Computed values

Task: estimate the r²SCAN+rVV10 result for O1 Ra3 Si1 [Pnma].
Answer: B0 38 GPa